DFT results

crystal; system; functional; remark; frequency of the soft mode polarized along a [cm^-1]; soft phonon frequency for polarization along b [cm^-1]; soft-mode frequency along the c axis [cm^-1]; relative weight of the soft mode in the phonon part of the permittivity (E ∥ a); proportion of the ionic dielectric response along b arising from the soft phonon; proportion of the ionic dielectric response along c arising from the soft phonon
rutile TiO2 with 4 Ga for Ti and 2 O vacancies in 8 formula units; lowest arrangement found, stress-free, space group P1, the ideal rutile cell's axes a ≤ b; r2SCAN+rVV10; "this method missed its lab check; the rutile cell is probably only metastable; undoped rutile TiO2 comes out much too soft"; 208; 261; 367; 0.11; 0.25; 0.31
perovskite CaZrO3; (111) film at 0% biaxial strain, space group P21/c, pseudocubic axes a ≤ b ≤ c; GGA-PBEsol; "the same calculation in r2SCAN+rVV10 missed its lab check; r2SCAN+rVV10 missed a lab check of how strain shifts anatase's soft mode"; 77; 168; 168; 0.68; 0.16; 0.16
a (001) superlattice of rutile TiO2 and ZrO2; 2 and 2 cation planes in turn, stress-free, space group I-4, the ideal rutile cell's axes a ≤ b; r2SCAN+rVV10; "this method missed its lab check; undoped rutile TiO2 comes out much too soft"; 153; 153; 178; 0.89; 0.89; 0.11
rutile-based superlattice of TiO2 and ZrO2 layered parallel to the (100) plane; 3 and 1 cation planes in turn, stress-free, space group P2, the ideal rutile cell's axes; r2SCAN+rVV10; "this method missed its lab check; the cell is polar, so this may be a frozen ferroelectric's response; undoped rutile TiO2 comes out much too soft"; 159; 159; 108; 0.26; 0.41; 0.22
Sr-site-substituted SrHfO3 in the perovskite structure (6 Ca per 8 f.u.); one quasi-random cell, stress-free, space group P21/m, pseudocubic axes a ≤ b ≤ c; GGA-PBEsol; the same calculation in r2SCAN+rVV10 missed its lab check; 88; 102; 183; 0.19; 0.13; 0.21
rutile TiO2 with 3 Ga substituting for Ti and 1 Ga interstitial per 16 formula units; lowest arrangement found, stress-free, space group P1, the ideal rutile cell's axes a ≤ b; DFT-LDA; "the same calculation in r2SCAN+rVV10 missed its lab check; the rutile cell can't hold a distortion that may lower it; undoped rutile TiO2 comes out much too soft"; 222; 199; 262; 0.28; 0.27; 0.18
Sr-site-substituted SrTiO3 in the perovskite structure (2 Ba per 8 f.u.); one quasi-random cell, stress-free, space group Cm, pseudocubic axes a ≤ b ≤ c; DFT-LDA; "the same calculation in r2SCAN+rVV10 missed its lab check; the cell is polar, so this may be a frozen ferroelectric's response; its symmetry isn't settled; omits the quantum motion that keeps real SrTiO3 non-polar"; 60; 69; 69; 0.92; 0.56; 0.56
Sc-substituted CaTiO3 perovskite (2 Sc replacing Ti, 1 O vacancy, 8-f.u. cell); lowest arrangement found, stress-free, space group P1, pseudocubic axes a ≤ b ≤ c; GGA-PBEsol; "the same calculation in r2SCAN+rVV10 missed its lab check; the cell is polar, so this may be a frozen ferroelectric's response"; 86; 128; 114; 0.14; 0.14; 0.10
Ruddlesden-Popper phase Sr3Ti2O7; (001) film at +3% biaxial strain, space group Cmc21, the ideal Ruddlesden-Popper cell's axes a ≤ b; r2SCAN+rVV10; "this method missed its lab check; the cell is polar, so this may be a frozen ferroelectric's response; r2SCAN+rVV10 missed a lab check of how strain shifts anatase's soft mode"; 122; 122; 197; 0.38; 0.38; 0.27
Ca-substituted SrHfO3 perovskite (1 Ca replacing Hf, 1 O vacancy, 8-f.u. cell); lowest arrangement found, stress-free, space group P1, pseudocubic axes a ≤ b ≤ c; r2SCAN+rVV10; this method missed its lab check; 46; 206; 73; 0.15; 0.11; 0.09
perovskite BaTiO3 supercell of 8 formula units with 1 Ti replaced by Al and another 1 by Ta; lowest arrangement found, stress-free, space group Cm, pseudocubic axes a ≤ b ≤ c; DFT-LDA; "the same calculation in r2SCAN+rVV10 missed its lab check; the cell is polar, so this may be a frozen ferroelectric's response"; 123; 121; 121; 0.14; 0.24; 0.24
rutile TiO2 with 1 Hf for Ti in 8 formula units; (101) film clamped to the lattice of SnO2, space group P1, the ideal rutile cell's axes; DFT-LDA; "the same calculation in r2SCAN+rVV10 missed its lab check; for one orientation of the dopants; the cell is polar, so this may be a frozen ferroelectric's response; r2SCAN+rVV10 missed a lab check of how strain shifts anatase's soft mode; undoped rutile TiO2 comes out much too soft"; 57; 60; 57; 0.26; 0.13; 0.11
Ruddlesden-Popper phase Sr5Ti4O13; (001) film at -2% biaxial strain, space group Ccce, the ideal Ruddlesden-Popper cell's axes a ≤ b; r2SCAN+rVV10; "this method missed its lab check; r2SCAN+rVV10 missed a lab check of how strain shifts anatase's soft mode"; 137; 137; 178; 0.17; 0.17; 0.76
anatase-phase TiO2; (101) film at +0.5% biaxial strain, space group C2/m, the ideal anatase cell's axes; GGA-PBEsol; "the same calculation in r2SCAN+rVV10 missed its lab check; r2SCAN+rVV10 missed a lab check of how strain shifts anatase's soft mode"; 233; 213; 323; 0.81; 0.86; 1
Ti-site-substituted SrTiO3 in the perovskite structure (1 Hf per 4 f.u.); (001) film clamped to the lattice of SrMoO3, space group P1, pseudocubic axes a ≤ b; GGA-PBEsol; "the same calculation in r2SCAN+rVV10 missed its lab check; for one orientation of the dopants; the cell is polar, so this may be a frozen ferroelectric's response; r2SCAN+rVV10 missed a lab check of how strain shifts anatase's soft mode; omits the quantum motion that keeps real SrTiO3 non-polar"; 154; 35; 230; 0.15; 0.11; 0.29
8-formula-unit anatase TiO2 supercell with 1 Hf substituted for Ti; (101) film at 0% biaxial strain, space group P-42m, the ideal anatase cell's axes; GGA-PBEsol; "the same calculation in r2SCAN+rVV10 missed its lab check; r2SCAN+rVV10 missed a lab check of how strain shifts anatase's soft mode"; 88; 88; 294; 0.36; 0.33; 0.42
rutile TiO2 with 2 Al for Ti and 2 interstitial H in 8 formula units; lowest arrangement found, stress-free, space group P1, the ideal rutile cell's axes a ≤ b; r2SCAN+rVV10; "this method missed its lab check; undoped rutile TiO2 comes out much too soft"; 158; 119; 139; 0.20; 0.23; 0.38
MgO (halite structure); (111) film at +1% biaxial strain, space group R-3m, pseudocubic axes a ≤ b ≤ c; r2SCAN+rVV10; "this method missed its lab check; r2SCAN+rVV10 missed a lab check of how strain shifts anatase's soft mode"; 396; 396; 396; 0.33; 0.33; 0.33
Sc/F co-substituted rutile TiO2 (1 Ti-site Sc and 1 O-site F per 16 f.u.); lowest arrangement found, stress-free, space group Cm, the ideal rutile cell's axes a ≤ b; DFT-LDA; "the same calculation in r2SCAN+rVV10 missed its lab check; functionals disagree on how polar it is; the cell is polar, so this may be a frozen ferroelectric's response; undoped rutile TiO2 comes out much too soft"; 61; 61; 68; 0.29; 0.29; 0.38
perovskite-structured LaAlO3; (111) film at 0% biaxial strain, space group Imma, pseudocubic axes a ≤ b ≤ c; DFT-LDA; "the same calculation in r2SCAN+rVV10 missed its lab check; r2SCAN+rVV10 missed a lab check of how strain shifts anatase's soft mode"; 181; 175; 175; 0.77; 0.44; 0.42
perovskite-structured GdScO3; (001) film at -1% biaxial strain, space group P21/m, pseudocubic axes a ≤ b; GGA-PBEsol; "the same calculation in r2SCAN+rVV10 missed its lab check; r2SCAN+rVV10 missed a lab check of how strain shifts anatase's soft mode"; 169; 126; 169; 0.25; 0.58; 0.30
anatase TiO2 with 1 Be for Ti and 1 interstitial Be in 8 formula units; lowest arrangement found, stress-free, space group P1, the ideal anatase cell's axes a ≤ b; r2SCAN+rVV10; "this method missed its lab check; the cell is polar, so this may be a frozen ferroelectric's response"; 153; 233; 267; 0.23; 0.21; 0.13
anatase-based superlattice with TiO2 and HfO2 layers parallel to the (001) plane; 2 and 2 cation planes in turn, stress-free, space group P21/m, the ideal anatase cell's axes a ≤ b; r2SCAN+rVV10; this method missed its lab check; 47; 155; 300; 0.26; 0.12; 0.11
barium- and tantalum-doped TiO2 anatase (1 Ba and 2 Ta in place of titanium in 16 formula units); lowest arrangement found, stress-free, space group P1, the ideal anatase cell's axes a ≤ b; GGA-PBEsol; "the same calculation in r2SCAN+rVV10 missed its lab check; the cell is polar, so this may be a frozen ferroelectric's response"; 195; 143; 302; 0.12; 0.10; 0.26
perovskite CaTiO3; (001) film at +2% biaxial strain, space group Pmn21, pseudocubic axes a ≤ b; GGA-PBEsol; "the same calculation in r2SCAN+rVV10 missed its lab check; the cell is polar, so this may be a frozen ferroelectric's response; r2SCAN+rVV10 missed a lab check of how strain shifts anatase's soft mode"; 119; 119; 144; 0.11; 0.11; 0.31
perovskite LaYbO3; stress-free, space group Pnma, pseudocubic axes a ≤ b ≤ c; GGA-PBEsol; the same calculation in r2SCAN+rVV10 missed its lab check; 126; 126; 80; 0.21; 0.21; 0.53
perovskite SrTiO3 with 3 Ba for Sr in 4 formula units; lowest arrangement found, (001) film at -3% biaxial strain, space group P4mm, pseudocubic axes a ≤ b; DFT-LDA; "the same calculation in r2SCAN+rVV10 missed its lab check; for one orientation of the dopants; the cell is polar, so this may be a frozen ferroelectric's response; r2SCAN+rVV10 missed a lab check of how strain shifts anatase's soft mode; omits the quantum motion that keeps real SrTiO3 non-polar"; 183; 183; 174; 0.20; 0.20; 0.40
periodic (110) heterostructure of alternating B1-phase MgO and BeO layers; 7 and 1 cation planes in turn, stress-free, space group Pm, pseudocubic axes a ≤ b; r2SCAN+rVV10; this method missed its lab check; 422; 422; 390; 0.25; 0.25; 0.11
yttrium- and tungsten-doped TiO2 anatase (2 Y and 1 W in place of titanium in 8 formula units); lowest arrangement found, stress-free, space group P1, the ideal anatase cell's axes a ≤ b; r2SCAN+rVV10; "this method missed its lab check; the anatase cell is partly reconstructed"; 449; 138; 208; 0.10; 0.18; 0.13
perovskite SrTiO3 with 1 La for Sr and 1 Al for Ti in 8 formula units; one quasi-random cell, stress-free, space group P1, pseudocubic axes a ≤ b ≤ c; DFT-LDA; "the same calculation in r2SCAN+rVV10 missed its lab check; the cell is polar, so this may be a frozen ferroelectric's response; omits the quantum motion that keeps real SrTiO3 non-polar"; 74; 74; 74; 0.16; 0.33; 0.61
anatase TiO2 supercell of 8 formula units with 1 Sc substituting for Ti and 1 F for O; lowest arrangement found, stress-free, space group Cmm2, the ideal anatase cell's axes a ≤ b; DFT-LDA; the same calculation in r2SCAN+rVV10 missed its lab check; 260; 172; 351; 0.41; 0.23; 0.10
Ti-site-substituted CaTiO3 in the perovskite structure (7 Zr per 8 f.u.); one quasi-random cell, stress-free, space group P-1, pseudocubic axes a ≤ b ≤ c; GGA-PBEsol; the same calculation in r2SCAN+rVV10 missed its lab check; 50; 96; 93; 0.27; 0.23; 0.11